BLYP+D3(BJ) gives Ga8Se3S5 (Cm) a hole conductivity effective mass (directional harmonic mean) of 0.370 m_0.
optB88-vdW gives SnPbSeTe (I-4m2) a calculated band-gap energy of 0.00 eV.
vdW-DF2 gives a neutral Rh vacancy in Y2Rh3Cu (R-3m) (24-atom cell) a D(E) averaged from about 0.4 eV below to about 0.4 eV above E_F of 0.731 states/eV per atom.
DD-r2SCANH predicts that Se substituting for S (site 1 of 6) in Sb2S3 (P-1) (1 in 24) has a calculated width of the largest electronic gap close to E_F of 2.904 eV and a calculated electronic gap between occupied and empty levels of 2.904 eV. Measurements on undoped Sb2S3 (orthorhombic) find a band gap of 1.7 eV (0 K, approximate).
GAM gives Au substituting for V in Mg2VO4 (Fd-3m) (1 in 4) (remark: doubtful) a spin polarization near the Fermi level of 50.22 % and a total spin moment m_s of the cell of 1.091 μ_B.
optB88-vdW gives a (010)-oriented surface of Ba2CaF6 (Immm) (thickness t = 11.9 Å) a conduction band minimum below the vacuum level of 3.76 eV.
HISS gives a (010)-oriented surface of ScBi2S4Cl (C2/m) (thickness t = 5.9 Å) a calculated band-gap energy of 2.03 eV.
PET-OMAD-S (machine-learned potential) predicts that Sb substituting for Si (4-fold site) in La2AuCu4Si3 (C222) (1 in 9) has a ΔE_sub of -0.39 eV.
BEEF-vdW predicts that ZrWN2 (P-6) has a D(E) averaged from about 0.4 eV below to about 0.4 eV above E_F of 0.178 states/eV per atom.
HSE gives Ti6Rh7Al16 (Fm-3m) a D(E) averaged from about 0.4 eV below to about 0.4 eV above E_F of 0.413 states/eV per atom.
HSE predicts that Mn on the Ti site (Mn_Ti) in TiRhAs (P31m) (on 1 of 9 sublattice sites) has a D(E) averaged from about 0.4 eV below to about 0.4 eV above E_F of 0.417 states/eV per atom, a spin polarization near the Fermi level of 3.59 %, a total spin moment m_s of the cell of 2.861 μ_B and a maximum site-projected spin moment of 4.314 μ_B.
r²SCAN predicts that Ag substituting for Co (next to 4 Mn and 8 Ni) in MnFeCo2Ni4 (P4/mmm) (1 in 8) has an average nearest-neighbor distance at the 12-coordinate dopant site of 2.597 Å.